We ran PET-OMat-S+D3(BJ) (machine-learned potential) on InGa2Sb3 (space group C222) and found that its mean atomic volume is 30.8 Å³/atom.

When Cd$_2$SeTe (space group P3m1, trigonal) is calculated with bond-order (force field), the mean atomic volume is 30.7 Å³/atom.

We ran r²SCAN on a two-dimensional (2D) nanosheet of tungsten diselenide and found that its IP is 5.34 eV.

We ran GGA-PBEsol on Cu$_2$AgSn$_2$ (space group P3m1, trigonal) and found that its calculated density is 8.630 g/cm³, its average nearest-neighbor distance is 2.633 Å, its length of lattice vector a is 4.409 Å, its c-axis length is 5.400 Å and its average Cu-site bond length (11 nearest neighbors) is 2.796 Å.

We ran GGA-PBE on GaAl$_3$O$_6$ (space group R$\bar{3}$, rhombohedral) (remark: doubtful) and found that its directional harmonic mean hole mass ⟨1/m$_h$*⟩⁻¹ is 1.957 m_0.

We ran GGA-PBE on Ba2TiSnO6 (space group P4/mmm) (at 12 GPa) (remark: doubtful) and found that its m$_e$* is 0.66 m_0.

We ran r²SCAN on Ga$_5$InAs$_6$ (space group P3m1, trigonal) and found that its mean atomic volume is 23.7 Å³/atom.

We ran PBE+D3(BJ) on WMoO$_4$ (space group P$\bar{6}$m2, hexagonal) (-1% [1$\bar{1}$00] uniaxial strain) (remark: without LO-TO splitting) and found that its highest phonon wavenumber at q = 0 (without LO–TO splitting) is 727 cm^-1.

We ran CHGNet 0.3.0 (machine-learned potential) on spinel MgV$_2$O$_4$ (space group Fd$\bar{3}$m, cubic) (remark: not the ground state) and found that its compression modulus is 104 GPa.

We ran GGA-PBE on PtNiS2 (space group Pmmm) (-3% biaxial strain in the (001) plane) (remark: doubtful) and found that its mean carrier speed at the Fermi energy is 2.899 10⁵ m/s.

We ran r²SCAN on In$_6$AsSb$_5$ (space group P3m1, trigonal) (under biaxial strain of +3% in the (0001) plane) and found that its strain along the (0001) plane normal is -1.760 %.

We ran GGA-PBEsol on CsNaF$_2$ (space group R$\bar{3}$m, rhombohedral) (under biaxial strain of +0.5% in the (0001) plane) and found that its m$_e$* is 0.44 m_0.